Computed values

With r2SCAN meta-GGA, we obtain for the N-N pair (N_C–N_C) in 4H-silicon carbide (4H polytype, charge 0, on the C site with 4 Si at 1.89 Å and the C site with 4 Si at 1.88 to 1.90 Å, atom: N with 3 Si at 1.79 to 1.80 Å, part of the defect) a ground-state q_Bader(N) of -2.26 e.

With HSE06 on r²SCAN+rVV10 geometries, we obtain for wurtzite AlN with Ca on 25% of the cation sites and Ge on 25% of the cation sites (stress-free, one quasi-random Al24Ca12Ge12N48 cell) (remark: this method missed its lab check) a computed band gap E_g (counting any defect levels) of 2.42 eV.

Calculations on a C atom (bonded to 3 H and N; one of 8 alike) of intact adsorbed Hf(NMe2)4 on amorphous Si2N2O with 1.7 NH2, 3.4 OH and 3.4 NH per nm² (coverage 0.85 per nm²) with HSE06 ΔSCF on r²SCAN+rVV10 geometries (remark: its lab check passed, but had no case like this; one small patch, and a learned potential made the glass; the surface is metastable, as it has a lower form) yield a BE(C 1s) relative to E_vac of the surface prior to adsorption (single-line experimental calibration) of 290.54 eV.

Calculations on the P-H pair (P_In–H_i) in indium phosphide (charge +1, C3v symmetry, atom: the defect's P, with 3 P as neighbours) with r2SCAN meta-GGA (remark: further local modes may be missing) yield a maximum eigenvalue of the atom's 3×3 on-site Hessian block (all other atoms frozen) of 9.74 eV/Å², a middle eigenvalue of the on-site force-constant matrix with all other atoms held fixed of 9.73 eV/Å² and a minimum principal value of the onsite force-constant tensor Φ_ii (all other atoms clamped) of 8.36 eV/Å².

Calculations on a Hf atom (bonded to 6 O at 2.01 to 2.74 Å and 1 W at 3.22 Å; 2.0 Å from the defect's centre; 2.6 Å into the monoclinic HfO2(010) from the electrode's outer plane) at an O vacancy (1.9 Å into the monoclinic HfO2(010) from the electrode's outer plane) in a stack of W(110)/monoclinic HfO2(010)/W(110) with an excess of 5.6 O atoms nm⁻² with PBEsol ΔSCF on r²SCAN geometries (remark: atoms' shifts narrowly missed their lab check; one small model of the interface; a final state screened by an electron from the metal, up to 1 eV under the poorly screened one; the oxide's binding energies are probably too high) yield a Fermi-referenced Hf 4f binding energy of the solid minus the vacuum-referenced value for HfF4 gas of -9.14 eV.

Calculations on CH3C(C)CH(a) → CH3CCH(a) + C(a), RuAl(110), Al/Ru termination with r²SCAN+rVV10//rev-vdW-DF2 (remark: the same calculation in rev-vdW-DF2 missed its lab check; the slab's lower magnetic state isn't used) yield a forward activation barrier from the adsorbed reactant of 0.88 eV.

Calculations on vacancy-mediated migration of Ca in hafnium carbide in Fm-3m, cubic (on the Hf sublattice, in a pair with one Hf vacancy) with r2SCAN meta-GGA (remark: not checked against measurements) yield an E_b(solute–vacancy), with E_b > 0 for attraction of 1.64 eV.

With ωB97M-V/SMD//B3LYP-D4, we obtain for the aqueous oxidation of the Si-H bond of Si(OSiH3)3-H (a cluster model of silicon's native oxide) by Cl2 (3 further explicit waters, etchant at 1 mol/L, one-step oxidation) (remark: this method missed its lab check; the change with temperature is unreliable) a maximum Gibbs energy rise from the reactants or any minimum to a later transition state at 80 °C of 62.6 kJ mol⁻¹ and a lg(k/s⁻¹) per bond from Eyring theory at 80 °C and c(etchant) = 1 mol/L of 3.6.

Calculations on the Ge-Hf pair (Ge_Si–Hf_Si) in β-silicon nitride (q = -1, S = 1/2, approximately C1 symmetry) with r²SCAN on HSE06 geometries (remark: this charge is never the stable one) yield a net spin magnetization summed over all Ge sites of 0.00 electrons, a net spin magnetization summed over all Hf sites of 0.36 electrons, a net spin magnetization summed over all N sites of 0.31 electrons and a net spin magnetization summed over all Si sites of 0.33 electrons.

With HISS, we obtain for an O vacancy with Mg in place of Hf beside it near the interface of amorphous HfO2 on amorphous SiO2 (0.3 Å into the amorphous HfO2 from interface 1) (remark: one site in one model; a metastable level in HSE06; the glass itself may hold the carrier; the same calculation in HSE06 missed its lab check) a (0/-1) charge transition level above the VBM of amorphous HfO2 of 5.95 eV.

With r²SCAN on r²SCAN+rVV10 geometries, we obtain for an N atom (in C6H16NSi; bonded to 2 C and Si) of reacted SiH3(NiPr2) (split into C6H16NSi (on O) and H (on Zn)) on hydroxylated wz-ZnO(0001) (5.6 μ-OH nm⁻²) (adsorbed at a surface density of 0.92 × 10¹⁴ per cm²) (remark: the slab has an unscreened polarization field; other products may be lower) a ground-state partial charge on N from Bader analysis of -1.54 e, a Bader atomic charge q(N) in the core-hole final state, hole charge counted of -1.33 e and an adsorbate Bader electron gain in the core-hole state (overstates charge transfer) of 0.15.

Calculations on the reaction Mo(C6H6)2* → Mo(cyclo[CCHCHCHCHCH])(C6H6)* + H* on Mo(321) precovered with 6.6 CO per nm² (supercell area of 1.67 nm²) with r²SCAN+rVV10//rev-vdW-DF2 (remark: the same calculation in rev-vdW-DF2 missed its lab check on clean surfaces' barriers) yield a transition-state energy referenced to the vapour-phase reactant of -2.99 eV.

With DD-PBE0 on HSE06 geometries, we obtain for the Fe-Zn pair (Fe_Ga–Zn_Ga) in β-gallium oxide (charge -1, spin 5/2, on the Ga site with 4 O at a mean 1.84 Å and the Ga site with 6 O at a mean 2.00 Å, about C1 symmetry, nucleus: Fe with 6 O at 1.88 to 2.17 Å, part of the defect and with the most spin) a net spin within the atom's Voronoi cell of 4.300 electrons.

With RPBE//r²SCAN+rVV10, we obtain for the reaction SiH4(g) + Cl* → SiH3* + HCl(g) (exchange with a surface group; the two bonds swap partners) at a surface Sn atom next to Ge on Cl/Ge(001)-(2×1) (2.56 nm² supercell) (remark: not checked against measurements) an activation energy from the adsorbed state of 1.87 eV, a ΔE_TS with reactants at infinite separation as reference of 2.19 eV, an E_b,rev referenced to the adsorbed products of 1.30 eV and an energetic span δE, max(E_j − E_i) with state j after state i, desorption included of 2.19 eV.

Calculations on atomic H on PtSi(011), Si termination, axis convention b < a < c, precovered by 12.7 Pt per nm² (supercell area of 1.58 nm²) with rev-vdW-DF2 (remark: the surface itself rearranges; the layer rearranges into a lower form than its reference; the layer has a lower arrangement that the search missed; the layer is metastable) yield a nearest-neighbour H_ads–Pt_surf distance of 1.73 Å.

With r²SCAN+rVV10 on rescaled rev-vdW-DF2 geometries, we obtain for out-diffusion of N toward the ferromagnetic Co(0001) surface (N coverage 10.5 atoms/nm² (5 per cell), most weakly bound atom moving from its most stable subsurface site (depth ≤ 2.15 Å) to its most stable surface site, the rest staying adsorbed) (remark: not checked against measurements; metastable, as a structure with another adatom moved lies lower; a lower route may have been missed) an overall energy barrier without zero-point correction of 1.29 eV.

With rev-vdW-DF2, we obtain for the reaction Al(CH3)3* → Al(CH3)2* + CH3* on Al-terminated γ-TiAl(110) precovered with 6.6 I per nm² (supercell area of 1.37 nm²) (remark: the saddle has no imaginary mode on a rigid slab; the surface itself rearranges; the layer rearranges into a higher form than its reference, and a lower one may exist; may include a further rebuilding of the surface; getting through the layer probably has a higher barrier) a length of the breaking Al-C bond in the transition state of 2.56 Å, a transition-state net Bader charge of the adsorbate of -1.07 e and a zero-point energy correction to the forward activation energy of 0.05 eV.

Calculations on a freestanding 0.42 nm (110) film of purple plague in Fm-3m, cubic (2-layer slab at 300 K, current in the [1-10] direction) with r2SCAN meta-GGA (remark: not checked against measurements) yield a Sharvin conductance per width G_Sh/W at a Fermi-level offset of -0.2 eV of 3.75 G₀/nm, a Sharvin conductance per width G_Sh/W at a Fermi-level offset of -0.1 eV of 3.54 G₀/nm, a Sharvin conductance per width G_Sh/W at a Fermi-level offset of +0.1 eV of 3.22 G₀/nm and a Sharvin conductance per width G_Sh/W at a Fermi-level offset of +0.2 eV of 3.52 G₀/nm.

Calculations on a recoil event initiated on the fluorine sublattice of aluminum fluoride (α-AlF3, CN = 2 (Al), 176 atoms, 0 K, knock-on ~3° off a bond direction, heading into the bonded neighbour, 3° from the closest bond, θ_c = 124°, miss distance 0.1 Å to the Al atom 1.8 Å in front, one MD run with 56.3 eV PKA energy) with r²SCAN molecular dynamics (remark: the pseudopotentials are a few % off in the closest collision) yield a potential energy relative to the perfect crystal at 2.83 fs of 12.39 eV, a potential energy relative to the perfect crystal at 4.3 fs of 33.86 eV, a potential energy relative to the perfect crystal at 6.13 fs of 18.12 eV, a potential energy relative to the perfect crystal at 9.44 fs of 24.22 eV, a potential energy relative to the perfect crystal at 13.42 fs of 16.48 eV and a potential energy relative to the perfect crystal at 20.31 fs of 22.27 eV.

With r²SCAN + transition-state theory, we obtain for Cl interstitial in amorphous In-Ga-Zn-O (In:Ga:Zn = 2:1:2) (avg. over sites) (remark: a learned potential made the glass; not checked against measurements; a lower hop is often missed; one hop doesn't show how mobile it is) a log10 ν for the lowest-barrier Cl move to another site, ν in s⁻¹, q = -1, at 100 °C of -4.8, a log10 ν for the lowest-barrier Cl move to another site, ν in s⁻¹, q = -1, at 250 °C of 0.3 and a log10 ν for the lowest-barrier Cl move to another site, ν in s⁻¹, q = -1, at 400 °C of 3.1.

With r²SCAN + a Boltzmann size-effect model, we obtain for α-WB in I41/amd ((110) top surface, current in that plane and perpendicular to [1-10], single crystal with fully diffuse surfaces) (remark: not checked against measurements; its bulk resistivity comes from a calculation that missed its lab check) a ρ(295 K) of a square wire, w = h = 5 nm of 48.7 μΩ cm, a ρ(295 K) of a square wire, w = h = 10 nm of 33.2 μΩ cm and a ρ(295 K) of a square wire, w = h = 20 nm of 25.6 μΩ cm.

Calculations on ZrO2:(Mg,Ta) in the polar Pca2₁ phase, on 3.12% and 6.25% of cation sites respectively (stress-free cell, one SQS of composition Zr29Ta2MgO64, uniform +P to -P reversal, polar ↔ spacer layers) with r2SCAN meta-GGA (remark: the same calculation in r2SCAN+rVV10 missed its lab check; another path to the same state is lower; real films switch at far lower fields) yield an E_c,int from the path's maximum slope, forward direction of 10.5 MV/cm and an intrinsic E_c from the steepest slope of the path (backward) of 10.2 MV/cm.

Calculations on a Pt interstitial defect in Zn7MgSe8 in F-43m, cubic (ordered alloy) with DD-RSH-CAM yield a distance between Pt and its nearest neighbor Se in the +2 charge state of 2.56 Å, a distance between Pt and its nearest neighbor Se in the +1 charge state of 2.36 Å and a distance between Pt and its nearest neighbor Zn in the 0 charge state of 2.37 Å.

Calculations on the reaction HfCp2(NH)* + H* → HfCp(NH)* + CpH* on Hf/N-terminated HfN(100) with harmonic transition-state theory on rev-vdW-DF2 (remark: this method missed its lab check on barriers; an adsorbate's ring lies on the surface, and has nearly left its metal; the saddle is only one stage's, and another may be higher; the barrier may be far too high, as the path may not begin at the reactant's lowest pose; DFT didn't follow the whole path) yield a log10 of the site-normalized forward rate constant in s⁻¹ at unit coverages, 200 °C of -7.7, a log10 of the site-normalized forward rate constant in s⁻¹ at unit coverages, 300 °C of -4.1 and a log10 of the site-normalized forward rate constant in s⁻¹ at unit coverages, 400 °C of -1.6.

With PBEsol ΔSCF on r²SCAN+rVV10 geometries, we obtain for a Cl atom (in Cl3Ti; bonded to Ti) of the adsorbed product of the step N-H* + TiCl4 → N-TiCl3* + HCl on AlN(10-10) with one NH2 on each surface Al atom and one H on each surface N atom (adsorbed at a surface density of 1.08 × 10¹⁴ per cm²) (remark: not checked against measurements; the product may have lower forms) a Cl 2p3/2 XPS chemical shift referenced to the Cl atom bonded to Ti in the free TiCl4 molecule of -4.59 eV.

With r²SCAN+rVV10, we obtain for one Nb atom on free-standing monolayer 1H-WS2 with two neighbouring S vacancies in the upper face (at the transition state for passing through) a deformation energy, E_def, of the 2D sheet of 3.73 eV.

Calculations on the gas-phase ion-pair formation e⁻ + MgCl(NHtBu) → Mg(NHtBu)⁺ (rearranged) + Cl⁻ + e⁻ with CCSD(T)//ωB97X-D3(BJ) (remark: not checked against measurements) yield a thermodynamic threshold energy at 0 K of 7.95 eV.

Calculations on an ordered monolayer of the phosphonic acid C4H11O3P (R-PO(OH)2 → RPO3H* + H*, R = butyl, H* on a surface anion) on bare RuO2(110) (3.4 molecules per nm², 2 per cell) with rev-vdW-DF2 (remark: not checked against measurements; r2SCAN+rVV10's magnetism here may be an artefact; a proton has passed between the heads, so the equation gives their average form; without spin, though the layer may be magnetic) yield a per-molecule reaction energy ΔE_r (from the uncoated surface and gaseous reactant, ΔE_r < 0 favorable) of -3.29 eV and a SAM formation energy per area vs the unfunctionalized surface and gas-phase precursor (favorable when negative) of -11.2 eV/nm².

With r2SCAN meta-GGA, we obtain for a Ga atom (bonded to 4 O; 3.11 Å from the defect) at interstitial H (charge -1; as a hydroxyl; nearest metals Zn at 2.3 Å, Zn at 2.4 Å, Ga at 2.6 Å, Zn at 2.8 Å and Ga at 3.1 Å) in a-InGaZnO (In:Ga:Zn = 1:2:1) (remark: not checked against measurements; a learned potential made the glass; metals trap two of the electrons, and in HSE06 such forms are almost never as stable as charge +1; without the cell's charged background, about 0.2 eV higher per unit of positive charge; with the core hole its sign may differ) an initial-state Ga 1s core-level binding energy shift relative to the Ga average in the defect-free film of -0.27 eV and an initial-state gallium 1s core-electron binding energy minus that of the same atom without the defect of -0.06 eV.

Calculations on the reaction Si-H* + Ti(NMe2)4 → Si-Ti(NMe2)3* + HNMe2 (ligand exchange on a hydrogen-ended surface) on Si(110), with one H on each top Si atom (1.25 nm² cell) with r²SCAN+rVV10 (remark: not checked against measurements) yield a reaction energy from separated reactants to separated products of 0.13 eV.

Calculations on a Mn dopant on a Ge site in Ge4Se3S in P-1, triclinic (at the 2i position of the ordered alloy, a site surrounded by 1 S and 2 Se atoms at 2.53 Å on average) with r²SCAN+rVV10 with HSE06 band edges (remark: a further charge may be stable; this method missed its lab check) yield a single stable charge state of the dopant of 0.00 e.

With DFT (PBEsol), we obtain for Pca2₁ ZrO2 with 6.25% Sc on cation sites and 3.12% H on anion sites (stress-free cell, one SQS of composition Zr30Sc2O62H2, uniform +P to -P reversal, polar ↔ spacer layers) (remark: not checked against measurements) an energy offset of the reversed-polarization state from the starting state, without dopant migration of 18.9 meV per formula unit and a P_s along c (ΔP/2) of 52.8 μC cm⁻².